According to r2SCAN meta-GGA, the (101) surface of tetragonal SnSi2 (#141) (4.0 Å thick hydrogen-passivated film) has a surface energy γ relative to the bulk crystal and gas-phase H2 of 0.209 J/m2. At the DFT (PBEsol) level, rosiaite-type lead metaantimonate (remark: doubtful: it includes the strain energy of another functional's geometry) shows a formation energy per atom of -1.44 eV atom⁻¹. According to r2SCAN meta-GGA, rhombohedral MgZnGe2O6 (#146) has an electron effective mass of 0.30 m₀. At the DFT (PBEsol) level, a slab model of the (100) surface of Na3Sn (about 10 Å thick, with zirconium in place of the outermost sodium) shows a work function φ of 3.14 eV. At the r2SCAN meta-GGA level, the (100) surface of tetragonal zirconium(IV) oxide (ZrO2) (#137) (9.1 Å thick layer) shows an electron affinity (EA) of 1.98 eV. As measured, ZrO2 (phase not stated) has an electron affinity of 2.5 eV. According to PBEsol+D3(BJ), a neutral vacant Ga site in cubic LuGa3 (#221) (32-atom supercell, Lu-rich conditions) (remark: doubtful: it includes the strain energy of another functional's geometry) has an E_f of 0.91 eV. According to DFT (PBE), Sn substituting for As in AlAs (I-4m2) (under +1.5% of biaxial strain in the (001) plane, 1 in 27) has a lattice constant a of 4.114 angstrom, a lattice parameter c of 5.687 angstrom, a ⟨d_NN⟩ (dopant site, 4-fold coordination) of 2.629 angstrom and a ΔV_atom/V_atom of 0.512 %. According to DFT (PBE), a two-dimensional crystal of VCrCl6 has a largest single-site spin moment (m_max) of 2.744 μB. At the DFT (PBEsol) level, delta-Ni2Al3 (remark: doubtful: it includes the strain energy of another functional's geometry) shows a formation energy per atom of -0.62 eV atom⁻¹. In the lab, it shows a formation enthalpy of -282.4 kJ/mol (hexagonal, 298 K). At the r2SCAN meta-GGA level, the (0001) surface of dhcp aluminium (#194) (7.1 Å thick layer) (remark: doubtful: it includes the strain energy of another functional's geometry) shows a surface energy of 0.87 J/m2. In the lab, Al (Fm-3m) shows a mean surface energy of 0.98 J/m² (solid-vapor surface). At the r2SCAN meta-GGA level, trigonal GaAl2P3 (#156) shows a theoretical E_g^dir of 2.585 eV. According to WC, P substituting for C in C (Fd-3m) (1 in 32) (remark: doubtful: it includes the strain energy of another functional's geometry) has a ΔE_sub of 6.09 eV.